DFT results

According to r²SCAN+rVV10, C13H10Cl2N2PdS [P-1] has an energy above hull of 346 meV/atom, a cohesive energy of 4.94 eV/atom and a density of 2.06 g/cm³.
According to r²SCAN+rVV10, C14H12N2O3S [P-1] has an energy above hull of 237 meV/atom, a cohesive energy of 5.08 eV/atom and a density of 1.58 g/cm³.